Computed values

At the DFT-r2SCAN level, an In atom (bonded to 6 O; 3.12 Å from the defect) at an O vacancy with one H 4.2 Å away (charge -1; as H on metal; the missing O was bonded to 2 In and 2 Zn; the metals nearest to the vacant site are In at 1.6 Å, Zn at 2.0 Å, Zn at 2.5 Å, In at 3.1 Å and Zn at 3.3 Å) in a-In-Zn-O (cation ratio In:Zn = 1:2) (remark: not checked against measurements; a learned potential made the glass; it may ionize in a larger cell; metals trap two of the electrons, and in HSE06 such forms are almost never as stable as charge +1; without the cell's charged background, about 0.2 eV higher per unit of positive charge; with the core hole its sign may differ) shows an initial-state In 1s binding-energy shift (relative to its element's mean in the defect-free film) of -0.36 eV and an initial-state In 1s binding-energy shift (relative to the same atom without the defect) of -0.10 eV.
According to DFT-r2SCAN, an In atom (bonded to 5 O; to 6 O without the defect; 3.58 Å from the defect) at interstitial H (charge -1; as a hydroxyl; nearest metals Zn at 2.4 Å, Ga at 2.6 Å, In at 2.7 Å, In at 2.8 Å and Ga at 3.0 Å) in amorphous InGaZnO_x (In/Ga/Zn molar ratio 2/3/1) (remark: not checked against measurements; a learned potential made the glass; it may ionize in a larger cell; metals trap two of the electrons, and in HSE06 such forms are almost never as stable as charge +1; without the cell's charged background, about 0.2 eV higher per unit of positive charge; with the core hole its sign may differ) has an initial-state In 1s binding-energy shift (relative to its element's mean in the defect-free film) of 0.37 eV and an initial-state In 1s binding-energy shift (relative to the same atom without the defect) of 0.41 eV.
According to DFT-r2SCAN, an In atom (bonded to 5 O; 2.68 Å from the defect) at interstitial H (charge +1; as a hydroxyl; nearest metals Zn at 2.2 Å, Zn at 2.5 Å, In at 2.7 Å, In at 2.8 Å and Zn at 2.8 Å) in a-In-Zn-O (cation ratio In:Zn = 1:3) (remark: not checked against measurements; a learned potential made the glass; without the cell's charged background, about 0.2 eV higher per unit of positive charge; with the core hole its sign may differ) has an initial-state In 1s binding-energy shift (relative to its element's mean in the defect-free film) of -0.32 eV and an initial-state In 1s binding-energy shift (relative to the same atom without the defect) of 0.03 eV.
At the DFT-r2SCAN level, an In atom (bonded to 6 O; to 5 O without the defect; 3.99 Å from the defect) at an O vacancy holding one H (charge -1; as H on metal; the missing O was bonded to 3 In and 1 Ga; nearest metals In at 2.1 Å, In at 2.2 Å, Ga at 2.5 Å, In at 2.7 Å and In at 3.6 Å) in a-In-Ga-O (cation ratio In:Ga = 3:1) (remark: not checked against measurements; a learned potential made the glass; it may ionize in a larger cell; metals trap two of the electrons, and in HSE06 such forms are almost never as stable as charge +1; without the cell's charged background, about 0.2 eV higher per unit of positive charge; with the core hole its sign may differ) shows an initial-state In 1s binding-energy shift (relative to its element's mean in the defect-free film) of 0.27 eV and an initial-state In 1s binding-energy shift (relative to the same atom without the defect) of 0.38 eV.
According to DFT-r2SCAN, an In atom (with a share of the trapped electrons; neighbours O at 2.04, 2.10 and 2.30 Å; nearest metal Zn at 2.73 Å; 1.82 Å from the defect) at an O vacancy holding one H (charge -1; as H on metal; the missing O was bonded to 1 In and 2 Zn; nearest metals Zn at 1.6 Å, Zn at 1.8 Å, In at 1.8 Å, In at 2.8 Å and Zn at 2.8 Å) in amorphous In-Ga-Zn oxide (In:Ga:Zn = 1:1:4) (remark: not checked against measurements; a learned potential made the glass; metals trap two of the electrons, and in HSE06 such forms are almost never as stable as charge +1; without the cell's charged background, about 0.2 eV higher per unit of positive charge; with the core hole its sign may differ) has an initial-state In 1s binding-energy shift (relative to its element's mean in the defect-free film) of 0.21 eV and an initial-state In 1s binding-energy shift (relative to the same atom without the defect) of 0.16 eV.
According to DFT-r2SCAN, an In atom (bonded to 6 O; 3.09 Å from the defect) at interstitial H (charge -1; as H on metal; nearest metals In at 1.9 Å, In at 1.9 Å, In at 3.1 Å, In at 3.3 Å and Zn at 3.4 Å) in a-In-Zn-O (cation ratio In:Zn = 5:1) (remark: not checked against measurements; a learned potential made the glass; usually not the lowest form at this charge; without the cell's charged background, about 0.2 eV higher per unit of positive charge; with the core hole its sign may differ) has an initial-state In 1s binding-energy shift (relative to its element's mean in the defect-free film) of -0.08 eV and an initial-state In 1s binding-energy shift (relative to the same atom without the defect) of 0.01 eV.
At the DFT-r2SCAN level, an In atom (neighbours O at 2.11, 2.13, 2.17, 2.17, 2.21 and 2.24 Å; nearest metal Ga at 2.92 Å) in amorphous InGaZnO_x (In/Ga/Zn molar ratio 2/1/3) (defect-free, quenched sample 3) (remark: not checked against measurements; a learned potential made the glass) shows an initial-state In 1s binding-energy shift (relative to its element's mean in the defect-free film) of -0.13 eV.
According to DFT-r2SCAN, an In atom (bonded to 5 O; to 6 O without the defect; 2.83 Å from the defect) at an O vacancy holding one H (charge +1; as H on metal; the missing O was bonded to 3 In and 1 Ga; nearest metals Ga at 1.9 Å, In at 2.3 Å, In at 2.5 Å, In at 2.8 Å and In at 3.5 Å) in amorphous In-Ga-Zn oxide (In:Ga:Zn = 10:1:1) (remark: not checked against measurements; a learned potential made the glass; without the cell's charged background, about 0.2 eV higher per unit of positive charge; with the core hole its sign may differ) has an initial-state In 1s binding-energy shift (relative to its element's mean in the defect-free film) of 0.19 eV and an initial-state In 1s binding-energy shift (relative to the same atom without the defect) of 0.27 eV.
According to DFT-r2SCAN, an In atom (bonded to 5 O and 1 H; to 5 O without the defect; 2.10 Å from the defect) at interstitial H (charge -1; as H on metal; nearest metals In at 1.9 Å, In at 2.1 Å, Ga at 2.8 Å, In at 3.0 Å and Ga at 3.0 Å) in amorphous InGaZnO_x (In/Ga/Zn molar ratio 1/4/1) (remark: not checked against measurements; a learned potential made the glass; usually not the lowest form at this charge; without the cell's charged background, about 0.2 eV higher per unit of positive charge; with the core hole its sign may differ) has an initial-state In 1s binding-energy shift (relative to its element's mean in the defect-free film) of -0.32 eV and an initial-state In 1s binding-energy shift (relative to the same atom without the defect) of -0.19 eV.
According to DFT-r2SCAN, an In atom (bonded to 6 O; 3.90 Å from the defect) at an O vacancy (charge +2; the missing O was bonded to 2 Ga; nearest metals Ga at 1.9 Å, Ga at 2.7 Å, Ga at 2.8 Å, In at 2.8 Å and Ga at 3.1 Å) in a-In-Ga-O (cation ratio In:Ga = 1:2) (remark: not checked against measurements; a learned potential made the glass; without the cell's charged background, about 0.2 eV higher per unit of positive charge; with the core hole its sign may differ) has an initial-state In 1s binding-energy shift (relative to its element's mean in the defect-free film) of 0.39 eV and an initial-state In 1s binding-energy shift (relative to the same atom without the defect) of -0.13 eV.
According to DFT-r2SCAN, an In atom (bonded to 5 O; 3.61 Å from the defect) at an O vacancy holding one H (charge -1; as H on metal; the missing O was bonded to 3 Ga; nearest metals Ga at 2.0 Å, Ga at 2.2 Å, Ga at 2.2 Å, Ga at 3.4 Å and In at 3.5 Å) in a-In-Ga-O (cation ratio In:Ga = 1:5) (remark: not checked against measurements; a learned potential made the glass; it may ionize in a larger cell; metals trap two of the electrons, and in HSE06 such forms are almost never as stable as charge +1; without the cell's charged background, about 0.2 eV higher per unit of positive charge; with the core hole its sign may differ) has an initial-state In 1s binding-energy shift (relative to its element's mean in the defect-free film) of 0.09 eV and an initial-state In 1s binding-energy shift (relative to the same atom without the defect) of -0.08 eV.
According to DFT-r2SCAN, an In atom (bonded to 5 O; 3.48 Å from the defect) at an O vacancy holding two H (charge 0; as two H on metals; the missing O was bonded to 2 In and 1 Ga; nearest metals In at 1.8 Å, Ga at 2.0 Å, In at 2.9 Å, Zn at 3.1 Å and In at 3.3 Å) in amorphous InGaZnO_x (In/Ga/Zn molar ratio 3/1/1) (remark: not checked against measurements; a learned potential made the glass; includes a lasting rearrangement of the glass; with the core hole its sign may differ) has an initial-state In 1s binding-energy shift (relative to its element's mean in the defect-free film) of -0.01 eV and an initial-state In 1s binding-energy shift (relative to the same atom without the defect) of -0.15 eV.
At the DFT-r2SCAN level, an In atom (bonded to 5 O; 3.57 Å from the defect) at an O vacancy holding one H (charge +1; as H on metal; the missing O was bonded to 2 In and 1 Ga; nearest metals Ga at 2.0 Å, In at 2.1 Å, In at 2.2 Å, In at 3.4 Å and In at 3.6 Å) in amorphous In-Ga oxide (In:Ga = 2:1) (remark: not checked against measurements; a learned potential made the glass; includes a lasting rearrangement of the glass; without the cell's charged background, about 0.2 eV higher per unit of positive charge; with the core hole its sign may differ) shows an initial-state In 1s binding-energy shift (relative to its element's mean in the defect-free film) of 0.11 eV and an initial-state In 1s binding-energy shift (relative to the same atom without the defect) of 0.07 eV.
According to DFT-r2SCAN, an In atom (bonded to 4 O; 3.80 Å from the defect) at an O vacancy (charge 0; the missing O was bonded to 3 In; nearest metals In at 1.6 Å, In at 2.0 Å, In at 2.1 Å, Zn at 3.6 Å and Zn at 3.6 Å) in a-In-Zn-O (cation ratio In:Zn = 2:1) (remark: not checked against measurements; a learned potential made the glass; with the core hole its sign may differ) has an initial-state In 1s binding-energy shift (relative to its element's mean in the defect-free film) of 0.21 eV and an initial-state In 1s binding-energy shift (relative to the same atom without the defect) of 0.04 eV.
At the DFT-r2SCAN level, an In atom (bonded to 5 O; 3.64 Å from the defect) at interstitial H (charge -1; as a hydroxyl; nearest metals In at 2.5 Å, In at 2.6 Å, In at 2.7 Å, In at 2.8 Å and In at 2.9 Å) in non-crystalline In2O3 (remark: not checked against measurements; a learned potential made the glass; it may ionize in a larger cell; metals trap two of the electrons, and in HSE06 such forms are almost never as stable as charge +1; includes a lasting rearrangement of the glass; without the cell's charged background, about 0.2 eV higher per unit of positive charge; with the core hole its sign may differ) shows an initial-state In 1s binding-energy shift (relative to its element's mean in the defect-free film) of -0.04 eV and an initial-state In 1s binding-energy shift (relative to the same atom without the defect) of 0.08 eV.
At the DFT-r2SCAN level, an In atom (bonded to 6 O; 3.57 Å from the defect) at an O vacancy holding one H (charge +1; as H on metal; the missing O was bonded to 2 In, 1 Ga and 1 Zn; nearest metals Ga at 1.6 Å, Zn at 2.1 Å, In at 2.4 Å, In at 2.5 Å and Ga at 3.2 Å) in amorphous In-Ga-Zn oxide (In:Ga:Zn = 4:1:1) (remark: not checked against measurements; a learned potential made the glass; without the cell's charged background, about 0.2 eV higher per unit of positive charge; with the core hole its sign may differ) shows an initial-state In 1s binding-energy shift (relative to its element's mean in the defect-free film) of -0.25 eV and an initial-state In 1s binding-energy shift (relative to the same atom without the defect) of -0.09 eV.